Calculated properties

reaction HfCpCl3* + H* → HfCl3* + CpH* on Si-terminated HfSi(210) (axes b < c < a)
functional: r2SCAN+rVV10//rev-vdW-DF2
remark: this method puts whole depositions too far uphill
Δ$_{r}$E for separately adsorbed species: 0.64 eV

Si$_{0.5}$Ge$_{0.5}$(100)-(2×1):Cl (one Cl per dimer atom), etch step (*Si)GeCl3 + Cl2(g) → *SiCl + GeCl4(g) (Cl2 breaking the last Ge-Si back bond; once the site has reacted with 2 Cl2), at the Ge that starts bonded to Cl at 2.18, Cl at 2.18, Cl at 2.19, Cl at 2.77 and Si at 2.53 Å, whose 2.53 Å bond breaks, 1.22 nm² cell
functional: HSE06-D3(BJ)//r2SCAN+rVV10
remark: not checked against measurements; includes the strain of a crowded layer; may include the relief of strain in an etched pit; one random arrangement of the alloy
ΔE$_{rxn}$ with reactants and products at infinite separation: -3.62 eV

cyclo[CH$_{2}$CH$_{2}$CH$_{2}$CH$_{2}$CH$_{2}$CH$_{2}$]* + * → cyclo[CH$_{2}$CH$_{2}$CH$_{2}$CH$_{2}$CH$_{2}$CH]* + H* over Pt(111)
functional: r2SCAN+rVV10//rev-vdW-DF2
remark: not checked against measurements
Δ$_{r}$E for separately adsorbed species: -0.28 eV

a-SiO$_{2}$ (4.1 OH/nm²), reaction O-H* + O-Sn(OH)3* → (O)2Sn(OH)2* + H2O (condensation; following O-H* + SnCl4 → O-SnCl3* + HCl and then O-SnCl3* + H2O → O-SnCl2(OH)* + HCl and then O-SnCl2(OH)* + H2O → O-SnCl(OH)2* + HCl and then O-SnCl(OH)2* + H2O → O-Sn(OH)3* + HCl; the grafted Sn is bonded to one O and one OH of the surface), in-plane supercell area of 1.45 nm²
functional: HSE06-D3(BJ)//r2SCAN+rVV10
remark: not checked against measurements; one patch of a glass that a learned potential made
reaction energy to the separated products: 0.42 eV
surface reaction energy before desorption of the gaseous product: -0.36 eV
energy change on desorption of the product molecule (adsorbed → gas): 0.79 eV

the reaction Zr(C2H4)F3* → ZrF3* + C2H4* on Al-terminated D023-ZrAl3(110)
functional: r2SCAN+rVV10//rev-vdW-DF2
remark: this method puts whole depositions too far uphill
Δ$_{r}$E for separately adsorbed species: 0.70 eV

Al$_{2}$SiO$_{5}$ glass, reaction Si-O + HCl → Si-Cl + H-O of one molecule with one Si-O bond, arithmetic mean across 3 typical bonds
functional: PBE0-D3(BJ) on r2SCAN+rVV10 geometries
remark: the same calculation in r2SCAN+rVV10 missed its lab check on reaction energies; a learned potential made the glass; the search is unsure in glasses with a metal; many such bonds gave no path; at some sites it includes a lasting rearrangement of the glass
reaction energy relative to the gas-phase molecule and the pristine glass (negative = exothermic): 1.53 eV

reaction AlH(CH3)2* → AlH(CH3)* + CH3* on Al/Ni-terminated NiAl(110) precovered with 2.4 dmap per nm², 1.64 nm² cell, dmap: 1-dimethylamino-2-propoxide
functional: r2SCAN+rVV10//rev-vdW-DF2
remark: this method puts whole depositions too far uphill; the layer rearranges into a higher form than its reference, and a lower one may exist; an adsorbed state may be short-lived; the layer rearranges into a lower form than its reference; the layer has a lower arrangement that the search missed
Δ$_{r}$E for separately adsorbed species: -0.37 eV

a-Si$_{2}$N$_{2}$O with coverages of 1.7 nm⁻² for NH$_{2}$, 3.4 nm⁻² for OH and 3.4 nm⁻² for NH, etch step (*NH)(*O)SiF2 + HF(g) + H2O(g) → (*NH)SiF3 + *OH + H2O(g) (HF breaking the Si-O back bond, with H2O as the proton's relay; once the site has reacted with 1 HF), at the Si that loses its 1.62 Å bond, starting from F at 1.58 and 1.60 Å, O at 1.62 Å and N at 1.68 Å, 1.18 nm² surface cell
functional: r2SCAN+rVV10
remark: not checked against measurements; its edge-sharing tetrahedra may be unusually reactive; one patch of a glass that a learned potential made; one site of one small amorphous model; the surface is metastable, as it has a lower form
ΔE$_{rxn}$ with reactants and products at infinite separation: -0.33 eV
E(adsorbed products) − E(separated reactants): -0.93 eV

the reaction HCHO* → CH2* + O* on Ru(0001) precovered with 2.9 tmm per nm², 1.02 nm² cell, tmm: trimethylenemethane
functional: RPBE//rev-vdW-DF2
remark: not checked against measurements
Δ$_{r}$E for separately adsorbed species: -0.77 eV

CH$_{3}$CCHC(CH$_{2}$)O(ads) → CH$_{3}$CCHCCH$_{2}$(ads) + O(ads) on Al/Cu-terminated θ-CuAl$_{2}$(101)
functional: RPBE//rev-vdW-DF2
remark: not checked against measurements
Δ$_{r}$E for separately adsorbed species: -0.69 eV

HCOOH* → COOH* + H* on Ir(111) precovered with 7.8 Cl/nm², in-plane cell area 1.03 nm²
functional: rev-vdW-DF2
remark: not checked against measurements; the layer rearranges into a higher form than its reference, and a lower one may exist; the search may have missed a lower arrangement of the layer
Δ$_{r}$E for separately adsorbed species: -0.28 eV

HCOOH(ads) → HCO(ads) + OH(ads) on Cp-precovered Rh(211) (1.7 (Cp) per nm²), in-plane cell area 1.78 nm²
functional: RPBE//rev-vdW-DF2
remark: not checked against measurements; the search may have missed a lower arrangement of the layer
Δ$_{r}$E for separately adsorbed species: -0.57 eV

WO$_{3}$ glass, reaction W-O + NH3 → W-NH2 + H-O of one molecule with one W-O bond, arithmetic mean across 3 typical bonds
functional: r2SCAN+rVV10
remark: this method missed its lab check on reaction energies; a learned potential made the glass; its cells are open ones, with large voids; the search is unsure in glasses with a metal; at some sites the attacked bond doesn't fully break
reaction energy relative to the gas-phase molecule and the pristine glass (negative = exothermic): -0.11 eV

phosphosilicate glass with one P to eight Si (modelled as Si32P4O74), reaction P=O + H2 → P(H)-OH of one molecule with one P=O bond, at one 1.46 Å bond picked for a low transition state, with the attacked P bonded to 4 O, and the double bond's O to 1 P
functional: rev-vdW-DF2 on r2SCAN+rVV10 geometries
remark: the same calculation in r2SCAN+rVV10 missed its lab check on reaction energies; the glass is a bond-switching model
reaction energy relative to the gas-phase molecule and the pristine glass (negative = exothermic): 0.91 eV

pristine bixbyite Y$_{2}$O$_{3}$(111) surface, ligand transfer O* + SO2Cl2 → O-SO2Cl* + Cl*, which hands Cl to a top Y atom (originally bonded to 5 O), surface area of 1.94 nm² per cell
functional: r2SCAN+rVV10
remark: not checked against measurements; the ligand ends on another atom
E$_{rxn}$ at the lowest-energy site found, separated reactants → product: -4.51 eV

bare GaP(110) surface, etch step (*P)2(*PH)GaF → the surface without it + GaF(g) (GaF leaving; once the site has reacted with 1 HF), surface area of 1.25 nm² per cell
functional: rev-vdW-DF2//r2SCAN+rVV10
remark: not checked against measurements; it's only for a move to another site
reaction energy with the products still adsorbed: 1.51 eV